DFT results

aqueous oxidation of the Ge-Si bond of GeH2(SiH3)-SiH3 (a cluster model of SiGe) by peracetic acid with HF, 3 further explicit waters, etchant at 1 mol/L, its parts already together, one-step oxidation; ωB97M-V/SMD//B3LYP-D4 (remark: this method missed its lab check; ωB97M-V's barriers for Ge and SiGe are far above those from measured etch rates); activation free energy at 25 °C (largest rise from the reactants or any earlier minimum) 111.1 kJ mol⁻¹; log10 of the per-bond transition state theory rate in s⁻¹ at 25 °C with 1 M preformed etchant complex -6.7
cleavage of the Ge–H bond in the germanium cluster model GeH(GeH₃)₂–H by H₃PO₄ in aqueous solution, 3 further explicit waters, etchant at 1 mol/L, direct path with no adduct; ωB97M-V/C-PCM//B3LYP-D4 (remark: this method missed its lab check; ωB97M-V's barriers for Ge and SiGe are far above those from measured etch rates); activation free energy at 25 °C (largest rise from the reactants or any earlier minimum) 161.2 kJ mol⁻¹; log₁₀(k_TST/s⁻¹) per bond (25 °C, [etchant] = 1 M) -15.4
solution-phase oxidation by HO₂⁻ of the Ge–Si linkage in GeF₃–SiH₃ (a cluster mimicking SiGe, with water as solvent), 3 further explicit waters, etchant at 1 mol/L, multistep oxidation; ωB97M-V/SMD//B3LYP-D4 (remark: this method missed its lab check; ωB97M-V's barriers for Ge and SiGe are far above those from measured etch rates); activation free energy at 25 °C (largest rise from the reactants or any earlier minimum) 78.1 kJ mol⁻¹; log₁₀(k_TST/s⁻¹) per bond (25 °C, [etchant] = 1 M) -0.9
Si-O bond-breaking reaction in wet etching of borosilicate glass (modeled as a Si(OH)₃-OB(OH)₂ cluster) by aqueous H₃PO₄, 3 further explicit waters, etchant at 1 mol/L, associative path; r²SCAN-D4/SMD//B3LYP-D4 (remark: this method missed its lab check); activation free energy at 25 °C (largest rise from the reactants or any earlier minimum) 53.7 kJ mol⁻¹; log₁₀(k_TST/s⁻¹) per bond (25 °C, [etchant] = 1 M) 3.4
Ga-P bond breaking by OH⁻(aq) in GaP modeled as a GaCl₂(H₂O)-PH₂ cluster, 3 further explicit waters, etchant at 1 mol/L, an alternative to the lowest path found, hydrolysis; LC-ωPBE-D3(BJ)/SMD//B3LYP-D4 (remark: this method missed its lab check; the metal has fewer neighbors than in many solids, so may react far more easily than its film; the metal may hold too few waters; ωB97M-V's barriers on metals are below measured ones); activation free energy at 25 °C (largest rise from the reactants or any earlier minimum) 96.8 kJ mol⁻¹
F⁻ attack on a SiF₃-SnH₃ cluster representing SiGeSn with Si–Sn bond rupture in aqueous medium, 3 further explicit waters, etchant at 1 mol/L, an alternative to the lowest path found, associative path; ωB97M-V/C-PCM//B3LYP-D4 (remark: this method missed its lab check; rough, as a constrained structure stands in for a saddle); activation free energy at 25 °C (largest rise from the reactants or any earlier minimum) 30.0 kJ mol⁻¹
Si-O bond breaking by OH⁻(aq) in SiO₂ modeled as a Si(OH)₃-OSi(OH)₃ cluster, 3 further explicit waters, etchant at 1 mol/L, an alternative to the lowest path found, associative path; DLPNO-CCSD(T)/CBS//B3LYP-D4 plus ωB97M-V/SMD solvation (remark: this method missed its lab check); activation free energy at 25 °C (largest rise from the reactants or any earlier minimum) 56.3 kJ mol⁻¹
aqueous cleavage of the Si-O bond of Si(OH)-O at a corner of the cage Si4O6, whose other corners bear H (a cluster model of SiO2) by water, 3 further explicit waters, in pure water, an alternative to the lowest path found, associative path; LC-ωPBE-D3(BJ)/SMD//B3LYP-D4 (remark: this method missed its lab check); activation free energy at 25 °C (largest rise from the reactants or any earlier minimum) 66.8 kJ mol⁻¹